DFT results

## CuRhSnS$_{4}$ (No. 74), (121) surface
r²SCAN results
specific surface energy: 0.66 J/m^2